Simulation summary

Within DFT (r2SCAN), In2 Mg4 O8 (Cm, monoclinic) is found to have a net magnetization of 0.00 μ_B/atom.
Within DFT (r2SCAN), TiGe3 (I4/mmm) is found to have a net magnetization of 0.00 μ_B/atom.
Within hybrid DFT (HSE06), Cs2 Na2 O11 P2 Tc2 (R32, rhombohedral) is found to have a net magnetization of 0.00 μ_B/atom.
Ag2 Nb1 O3 (P2_1/c, monoclinic) was studied in r2SCAN+rVV10, where its net magnetization equals 0.00 μ_B/atom.
W4Si3 (I4/mmm) was studied in DFT (r2SCAN), where its net magnetization equals 0.00 μ_B/atom.
Within DFT (r2SCAN), MgCdZnO3 (P61) is found to have a net magnetization of 0.00 μ_B/atom.
Cu1 Ga1 Mn6 N2 (Amm2, orthorhombic) was studied in DFT (r2SCAN) (remark: the magnetic order is undecided), where its net magnetization equals 0.66 μ_B/atom.
Within DFT-PBEsol, As2 Ba8 Cr4 Hf5 O20 Sc2 V2 (P4/mmm, tetragonal) (remark: the magnetic order is undecided) is found to have a net magnetization of 0.08 μ_B/atom.
CoRhIr2 (P4/mmm) was studied in DFT (r2SCAN), where its net magnetization equals 0.52 μ_B/atom.
Within r2SCAN+U, Ni1 O5 Sr3 (Pnma, orthorhombic) is found to have a net magnetization of 0.00 μ_B/atom.
Within DFT (r2SCAN), LaMgTiN3 (Imm2) is found to have a net magnetization of 0.00 μ_B/atom.
Within r2SCAN+U, Zn11CoMo12O48 (C2) (remark: the magnetic order is undecided) is found to have a net magnetization of 0.04 μ_B/atom.